Calculated properties

crystal, symmetry, method, result
C19H11N3, P-1, r2SCAN+rVV10, occupation n_2p per C atom 2.7; occupied C 2p band centre relative to the VBM -5.33 eV; occupation n_1s per H atom 0.7; occupied H 1s band centre relative to the VBM -6.19 eV; occupation n_2p per N atom 3.5; occupied N 2p band centre relative to the VBM -4.15 eV
Sr3TiNb2O9, P-3m1, r2SCAN+U, average Bader charge of Sr 1.63 e; average Bader charge of Ti 2.22 e; average Bader charge of Nb 2.58 e; average Bader charge of O -1.36 e
Li2Fe3SnO8, Cc, r2SCAN+U, valence-band effective DOS at 300 K 1.7e+20 cm⁻³; separation of the two highest valence bands in the VBM spin channel 0.09 eV; separation of the valence-band edges of the two spin channels 0.23 eV
spinel CuCr2Te4, -, r2SCAN+rVV10, occupation n_5p per Te atom 4.5; Te 5p-band center vs. E_F (occupied states) -2.87 eV